When tetragonal Zn4SSe2Te [P-4m2, No. 115] is calculated with MACE-MPA-0+D3(BJ) (machine-learned potential), the formation energy is -0.63 eV/atom. We ran DSH on monoclinic FeNb2S6 [Cm, No. 8] (uniaxial strain ε = +1.6% along [010]) (remark: doubtful: the step to a band edge, which was taken from another method's bands, may not hold here) and found that its calculated band gap is 1.65 eV. When tetragonal Cs2SnBr4I2 [I4/mmm, No. 139] (lattice parameters set to Cs2SnCl4I2 values) is calculated with r²SCAN, the shear modulus (Hill average) is 6.85 GPa, the Young's modulus (Hill average) is 18.44 GPa, the elastic constant C11 is 27.19 GPa, the elastic constant C12 is 12.83 GPa and the elastic constant C13 is 19.15 GPa. We ran r²SCAN on monoclinic Cs2CoSeSF [Cm, No. 8] and found that its volume is 23.3 Å³/atom. We ran BLYP on Mg3Cd2HgSe6 [P3m1] (at 8 GPa) and found that its hole mass (harmonic mean over directions) is 0.364 m_e. When chalcopyrite AgGaS2 [I-42d] (+3.6% biaxial strain in the (100) plane, other dimensions held) is calculated with PBEsol, the hole mass (harmonic mean over directions) is 0.325 m_e, the median energy of the optical transitions is 4.772 eV, the energy relative to the unstrained cell is 22.92 meV/atom and the mean in-plane stress, positive in tension is 4.665 GPa. We ran HSE06 on tetragonal InGe2 [I4/mmm, No. 139] (remark: doubtful: it relaxed to a cell whose proportions differ from the given one's by over 8%) and found that its volume is 21.3 Å³/atom. We ran PBEsol+SOC on Rb2CuNiF6 [Fm-3m] and found that its density of states within about 0.2 eV of the Fermi level is 0.228 states/eV per atom, its largest spin moment on one atom is 1.373 μB and its largest orbital moment on one atom, in size is 0.142 μB. When Co2Rh3Al3 [P4/mmm] is calculated with PBEsol, the density is 8.388 g/cm³, the mean distance to the nearest neighbour is 2.503 Å, the lattice constant a is 2.888 Å, the lattice constant c is 12.05 Å and the mean distance from the Rh site to its 14 nearest neighbours is 2.715 Å. We ran PBEsol+DMFT on trigonal RbCoCrF6 [P312, No. 149] and found that its largest lasting moment of a d shell in the paramagnet is 2.930 μB and its largest instantaneous moment of a d shell is 3.011 μB. When MnPt2Li [Fm-3m] is calculated with MACE-MPA-0 (machine-learned potential) (remark: not the ground state), the shear modulus (Hill average) is 32.75 GPa, the Young's modulus (Hill average) is 91.39 GPa, the elastic constant C11 is 151.1 GPa, the elastic constant C12 is 142.4 GPa, the elastic constant C44 is 89.48 GPa and the Poisson's ratio (Hill average) is 0.395. We ran PBEsol on orthorhombic Mn3Al5 [Cmmm, No. 65] (biaxial ε∥ = +0.75%, (001) plane) and found that its longest distance from Mn to its first shell of neighbours is 2.752 Å and its strain normal to the (001) plane is -0.614 %. We ran RPA@r2SCAN on tetragonal WIr4 [I4/m, No. 87] and found that its formation energy is -0.19 eV/atom. We ran HSE06 on KHf2Cl6 [P-31m] and found that its density of states within about 0.2 eV of the Fermi level is 0.644 states/eV per atom. When hexagonal Hf4MgN2O [P-6m2, No. 187] is calculated with MS0, the volume is 14.3 Å³/atom. When LiInGeS4 [I-4] is calculated with GAM, the bulk modulus is 27 GPa.